compound, space group, functional, formation energy per atom [eV atom⁻¹]
hexagonal DyNiP, "P6_3/mmc, no. 194", r²SCAN, -1.35
SrAg2PbBr6, R-3, r2SCAN+rVV10, -1.17
monoclinic Zr6Ni2N, "C2/m, no. 12", r²SCAN, -0.67
tetragonal Cu6MnWSe8, "P-4m2, no. 115", r²SCAN, -0.37
Sr2CePuO6, P21/c, r²SCAN, -3.39
Ca3Co2Si4O14, C2/c, r2SCAN+U, -2.83
rhombohedral Rb3Rh2O6, "R-3, no. 148", r²SCAN, -1.24
orthorhombic V2Ni5Ir, "Pbam, no. 55", r²SCAN, -0.25
orthorhombic Ir2CuB, "Cmcm, no. 63", r²SCAN, -0.14
monoclinic Mg2Pt2In, "C2/c, no. 15", r²SCAN, -0.70
tetragonal Gd2Pd2Pb, "P4/mbm, no. 127", r²SCAN, -0.85
monoclinic RbTl2SeF, "P2_1/m, no. 11", r2SCAN+rVV10, -1.35